Calculated properties

We ran WC on Ba2TiVO6 [P4/mmm] and found that its enthalpy of formation is -3.17 eV atom⁻¹.
When K3Na2Cl5 [Immm] is calculated with LDA (remark: doubtful: it includes the strain energy of another functional's geometry), the enthalpy of formation is -2.19 eV atom⁻¹.
We ran PBEsol on ordered Zn0.25Cd0.75Te [P-43m] and found that its enthalpy of formation is -0.37 eV atom⁻¹.
We ran PET-OMat-S (machine-learned potential) on VMnN [I41md] and found that its enthalpy of formation is -0.57 eV atom⁻¹.
When Pb4S2SeTe [C2/m] is calculated with PET-OMat-S (machine-learned potential), the enthalpy of formation is -0.50 eV atom⁻¹.
We ran r2SCAN on Fe6Co4NiPt [C2/m] (remark: doubtful: it includes the strain energy of another functional's geometry) and found that its enthalpy of formation is -0.16 eV atom⁻¹.
We ran optB88-vdW on WMo2Si6 [C222] (remark: doubtful: it includes the strain energy of another functional's geometry) and found that its enthalpy of formation is -0.18 eV atom⁻¹.
We ran PET-OMAD-S (machine-learned potential) on ZrTi7N4 [Amm2] and found that its enthalpy of formation is -1.47 eV atom⁻¹.
We ran LDA on SnGe2SeTe2 [P3m1] and found that its enthalpy of formation is -0.20 eV atom⁻¹.
We ran r2SCAN on Ga3P2As [P3m1] (remark: doubtful: it includes the strain energy of another functional's geometry) and found that its enthalpy of formation is -0.48 eV atom⁻¹.
We ran vdW-DF2 on ordered W0.5Mo0.5Te2 [Cm] (remark: doubtful: it includes the strain energy of another functional's geometry) and found that its enthalpy of formation is 0.20 eV atom⁻¹.
We ran PBE on CSi4 [C2/m] and found that its enthalpy of formation is 0.35 eV atom⁻¹.
When LiPd2Cu [Fm-3m] is calculated with PBE, the enthalpy of formation is -0.30 eV atom⁻¹.
When TiSnSi2O8 [P3m1] is calculated with PBE (remark: doubtful: it includes the strain energy of another functional's geometry), the enthalpy of formation is -2.45 eV atom⁻¹.
We ran LAK on Ga2AlN2P [Cm] (remark: doubtful: it includes the strain energy of another functional's geometry) and found that its enthalpy of formation is -0.57 eV atom⁻¹.
We ran MACE-MPA-0 (machine-learned potential) on LaSbTe [P4/nmm] and found that its enthalpy of formation is -1.31 eV atom⁻¹.
When tungstenite (tungsten(IV) sulfide) [P63/mmc] is calculated with LDA (remark: doubtful: it includes the strain energy of another functional's geometry), the enthalpy of formation is -1.02 eV atom⁻¹. In experiments on it, the formation enthalpy is -259.41 kJ/mol, or -0.89619 eV/atom (298 K).
We ran r2SCAN on TiTaRu2 [P4/mmm] and found that its enthalpy of formation is -0.61 eV atom⁻¹.
When a 2D slab of Cu2WS2Se2 [Cmm2] (1 layer) is calculated with PET-MAD-S 1.6+D3(BJ) (machine-learned potential), the enthalpy of formation is -0.37 eV atom⁻¹.
When a sheet of Ti4S4TeSe3 [P3m1] (1 layer) is calculated with PBE+D3(BJ), the enthalpy of formation is -1.12 eV atom⁻¹.
We ran PBE on Pb3GeTeSe3 [Cm] and found that its enthalpy of formation is -0.42 eV atom⁻¹.
We ran MACE-MPA-0 (machine-learned potential) on In2Ga3AlAs5P [Cm] and found that its enthalpy of formation is -0.33 eV atom⁻¹.
When MgCdF4 [Cmmm] is calculated with PET-MAD-S 1.6 (machine-learned potential), the enthalpy of formation is -3.14 eV atom⁻¹.
We ran PET-MAD-S 1.6 (machine-learned potential) on V3BiSb [R-3m] and found that its enthalpy of formation is -0.03 eV atom⁻¹.